NiInSn [Ima2] by HSE12s (remark: doubtful: the cell and its end members may not have kept one structure) -> mixing energy relative to NiIn2 and NiSn2 in the I4/mcm structure -17.01 meV/atom